Simulation summary

## Mg2ZnO3, (10-10)-oriented film, ~10 Å thick ({211} of the parent cubic lattice), outermost Mg replaced by Cu
PBEsol results
DOS within ~0.2 eV of E_F: 0.435 states/eV per atom

## NiAs-type CrTe (P63/mmc), (10-10) surface, 3.5 Å film
PBEsol results
DOS within ~0.2 eV of E_F: 0.343 states/eV per atom
spin polarization P close to the Fermi level: 77.04 %
largest atomic spin magnetic moment: 3.651 μ_B

## TiTaGe2 (Amm2)
LDA results
DOS within ~0.2 eV of E_F: 0.475 states/eV per atom
Fermi-surface average of v_F: 5.685 10⁵ m/s
Hill-averaged shear modulus G_H: 48.12 GPa
polycrystalline Young's modulus (Hill): 131.6 GPa
VRH Poisson's ratio: 0.367
longitudinal wave velocity of the polycrystalline aggregate: 4.823 km/s

## Co2Ni2Cu (R-3m), (10-11) surface plane, 8.5 Å thick
PBEsol results
DOS within ~0.2 eV of E_F: 1.190 states/eV per atom
spin polarization P close to the Fermi level: -71.44 %
largest atomic spin magnetic moment: 1.812 μ_B

## NiCu5, (010)-oriented film, ~11 Å thick, outermost Cu replaced by Fe
WC results
DOS within ~0.2 eV of E_F: 0.826 states/eV per atom
spin polarization P close to the Fermi level: -53.04 %
largest atomic spin magnetic moment: 2.779 μ_B

## wilkmanite (Ni3Se4) (C2/m)
PW91 results
DOS within ~0.2 eV of E_F: 0.607 states/eV per atom

## TiNiSi2, (001)-oriented film, about 10 Å thick, orientation given in the ordered crystal's axes, with tantalum in place of the outermost titanium
PBE results
DOS within ~0.2 eV of E_F: 0.635 states/eV per atom

## MnPdGe (P-62m)
PBEsol results
DOS within ~0.2 eV of E_F: 0.359 states/eV per atom
spin polarization P close to the Fermi level: -29.08 %
largest atomic spin magnetic moment: 3.325 μ_B

## costibite CoSbS, (0 1 0) surface plane, 9.6 Å thick
PBEsol results
remark: doubtful
DOS within ~0.2 eV of E_F: 0.317 states/eV per atom

## Mo, (1 1 1) surface plane, 8.1 Å thick
PBEsol results
DOS within ~0.2 eV of E_F: 0.718 states/eV per atom

## orthorhombic NiGe, (1 0 0) surface plane, 8.1 Å thick
PBE results
DOS within ~0.2 eV of E_F: 0.574 states/eV per atom

## W2MoGeSi5 (Cm), (0 1 0) surface plane, 9.1 Å thick
r2SCAN results
DOS within ~0.2 eV of E_F: 0.467 states/eV per atom